Q: What does r²SCAN give for monoclinic Sr2Ni2Sn2N (space group C2/m)?
A: The theoretical band gap Eg is 0.00 eV.

Q: What does r²SCAN give for tetragonal Sr2CaAl (space group P4/mmm)?
A: The aluminum 3p occupation number per atom is 2.9 and the barycentre of the filled part of the Al 3p band referenced to the Fermi energy is -1.10 eV.

Task: estimate the r²SCAN result for orthorhombic Cu2SF (space group Imma).
Answer: Drude plasma frequency 3.37 eV, rms Fermi velocity ⟨v_F²⟩^(1/2) 3.65 ×10⁵ m/s, ρλ 16.8 ×10⁻¹⁶ Ω m², ωp,min 1.50 eV, maximum Drude plasma frequency 4.00 eV and resistivity × MFP along the best axis 11.9 ×10⁻¹⁶ Ω m²

Q: What does r²SCAN give for monoclinic Ba3Eu2Si2N6 (space group C2/c)?
A: The hole effective mass along the a axis is 3.6 m_0 and the effective hole mass parallel to b is 13 m_0.

Q: What does r²SCAN give for Zr3NiAl3Si2 (space group P-62m)?
A: The Zr 4d partial density of states at the Fermi level per eV per Zr atom is 1.05, the Ni 3d partial density of states at the Fermi level per eV per Ni atom is 0.69, the Al 3p partial density of states at the Fermi level per eV per Al atom is 0.17 and the Si 3p partial density of states at the Fermi level per eV per Si atom is 0.10.

Task: estimate the r²SCAN result for tetragonal Ta4VSi3 (space group I4/mcm).
Answer: mean atoms-in-molecules (AIM) charge on Ta 0.78 e, mean atoms-in-molecules (AIM) charge on V 0.77 e and mean atoms-in-molecules (AIM) charge on Si -1.29 e

Task: estimate the r2SCAN+rVV10 result for monoclinic BiCdBr (space group Cm).
Answer: E_above_hull 68 meV per atom, cohesive energy 2.24 eV/atom, calculated density 6.80 g/cm^3 and ΔEf with SOC -0.437 eV/atom

Task: estimate the r2SCAN+rVV10 result for tetragonal NaInTe2 (space group I4/mcm).
Answer: energy separation between the two highest valence bands 0.20 eV

Q: What does r2SCAN+rVV10 give for FrLi2P (space group Pmmn)?
A: The C11 is 70.4 GPa, the C12 is 7.1 GPa, the C13 is 5.1 GPa, the C22 is 33.9 GPa, the C23 is 18.6 GPa and the C33 is 41.8 GPa.

Task: estimate the r2SCAN+U result for monoclinic EuWF6 (space group C2/m).
Answer: Drude plasma frequency 0.50 eV, rms Fermi velocity ⟨v_F²⟩^(1/2) 0.49 ×10⁵ m/s, ρλ 115 ×10⁻¹⁶ Ω m², ωp,min 0.14 eV, maximum Drude plasma frequency 0.61 eV and resistivity × MFP along the best axis 80.1 ×10⁻¹⁶ Ω m²

Q: What does r2SCAN shifted to the HSE06 gap give for orthorhombic KLiPu2S4 (space group Cmcm)?
A: The theoretical absorption edge offset above Eg is 0.54 eV, the direct absorption onset at α = 10 μm⁻¹ is 1.88 eV, the absorption coefficient at 589 nm from direct transitions is 12 per μm and the ideal solar cell efficiency for a 0.5 μm thick absorber with direct absorption only is 18.3 %.

Task: estimate the r²SCAN result for orthorhombic Sc4NiC2 (space group Cmcm).
Answer: mean atoms-in-molecules (AIM) charge on Sc 1.59 e, mean atoms-in-molecules (AIM) charge on Ni -1.88 e and mean atoms-in-molecules (AIM) charge on C -2.23 e